Calculated properties

Compound & System & Method & Remark & Result \\
\hline
the gas-phase protolysis Ni(EtCp)2 + N2H4 → Ni(NH2NH)(EtCp) + EtCpH & EtCpH: 1-ethylcyclopentadiene & transition-state theory with Eckart tunneling on ωB97M-V//ωB97X-D3(BJ) & this method missed its lab check on rates; needs a change of spin, so may be far slower & log10 of the high-pressure-limit rate constant (cm³ molecule⁻¹ s⁻¹) for the triplet pathway at 100 °C -32.4; log10 of the high-pressure-limit rate constant (cm³ molecule⁻¹ s⁻¹) for the triplet pathway at 200 °C -28.7; log10 of the high-pressure-limit rate constant (cm³ molecule⁻¹ s⁻¹) for the triplet pathway at 300 °C -26.2; log10 of the high-pressure-limit rate constant (cm³ molecule⁻¹ s⁻¹) for the triplet pathway at 400 °C -24.5 \\
formation of Ti(CH₂)Cl₃ and H₂ from Ti(CH₃)Cl₃ and a free H atom via gas-phase abstraction & - & transition-state theory with Eckart tunneling on ωB97M-V//ωB97X-D3(BJ) & not checked against measurements & log10 of the high-pressure-limit rate constant (cm³ molecule⁻¹ s⁻¹) at 100 °C -14.6; log10 of the high-pressure-limit rate constant (cm³ molecule⁻¹ s⁻¹) at 200 °C -13.8; log10 of the high-pressure-limit rate constant (cm³ molecule⁻¹ s⁻¹) at 300 °C -13.3; log10 of the high-pressure-limit rate constant (cm³ molecule⁻¹ s⁻¹) at 400 °C -12.8 \\
reaction of MoOCl₃I with HI to form MoOCl₂I₂ and HCl in the gas phase & - & transition-state theory with Eckart tunneling on CCSD(T)//ωB97X-D3(BJ) & the same calculation in ωB97M-V missed its lab check on rates; its basis overbinds saddles with such heavy atoms, so the barrier is probably too low & log10 of the high-pressure-limit rate constant (cm³ molecule⁻¹ s⁻¹) at 100 °C -19.7; log10 of the high-pressure-limit rate constant (cm³ molecule⁻¹ s⁻¹) at 200 °C -18.5; log10 of the high-pressure-limit rate constant (cm³ molecule⁻¹ s⁻¹) at 300 °C -17.6; log10 of the high-pressure-limit rate constant (cm³ molecule⁻¹ s⁻¹) at 400 °C -17.1 \\
ligand-exchange pathway from PtF₆ + BCl₃ to PtClF₅ + BCl₂F in the gas phase & - & transition-state theory with Eckart tunneling on r2SCAN-D4//ωB97X-D3(BJ) & not checked against measurements; in ωB97M-V at 300 °C it's limited by collisions, so only an upper bound; overstated, as the saddle lies below the reactants; strong spin-orbit coupling is left out & log10 of the high-pressure-limit rate constant (cm³ molecule⁻¹ s⁻¹) at 100 °C -12.9; log10 of the high-pressure-limit rate constant (cm³ molecule⁻¹ s⁻¹) at 200 °C -12.8; log10 of the high-pressure-limit rate constant (cm³ molecule⁻¹ s⁻¹) at 300 °C -12.8; log10 of the high-pressure-limit rate constant (cm³ molecule⁻¹ s⁻¹) at 400 °C -12.8 \\